Computed values

Crystal & Space group & Case & Theory & Remark & Result \\
\hline
SnCd$_{2}$Cs$_{2}$Te$_{4}$ & C2/m, No. 12 & - & SevenNet-l3i5 (machine-learned potential) & - & G$_{Hill}$ 6.73 GPa; E$_{Hill}$ 17.38 GPa; Poisson's ratio ν$_{H}$ in the Hill approximation 0.292; longitudinal wave velocity of the polycrystalline aggregate 2.114 km s⁻¹; isotropic aggregate V$_{S}$ 1.146 km s⁻¹; Debye temperature Θ$_{D}$ from the average sound velocity 111.0 K \\
Ga7P6As & R3 & Sn substituting for Ga (site 3 of 3), 1 in 14 & r2SCAN & - & lattice parameter a 10.32 Å; c 9.552 Å; average distance from the dopant site to its 4 nearest neighbors 2.541 Å; relative change in volume per atom 1.867 % \\
AlLaCa$_{2}$N & P4/mmm, No. 123 & neutral Ca-on-La antisite defect, vs. pure elements, 30 atoms/cell & PET-OMat-S (machine-learned potential) & - & E$_{form}$ 0.49 eV \\
CoSnGe & F$\bar{4}$3m, No. 216 & (110) surface plane, film 14.5 angstroms in thickness & optB88-vdW & - & WF 4.48 eV \\
Cu2NiO3 & Pmmn & - & PBEsol+SOC & not the ground state & density of states within about 0.4 eV of the Fermi energy 0.492 states/eV per atom; maximum local spin moment 1.355 μ_B; maximum magnitude of the site-projected orbital moment 0.112 μ_B \\
A15 SnV$_{3}$ & Pm$\bar{3}$n, No. 223 & Mo-for-vanadium substitution, 1 out of 24 & vdW-DF-cx & doubtful: it includes the strain energy of another functional's geometry & substitution energy E$_{sub}$ -0.06 eV \\
Mg2C3 & Pnnm & (001) surface, 5.6 Å film & MS-PBEl & - & ionization energy 3.30 eV \\
Sc$_{3}$MgS & Pm$\bar{3}$m, No. 221 & - & SOGGA & - & density of states within about 0.4 eV of the Fermi energy 0.906 states/eV per atom \\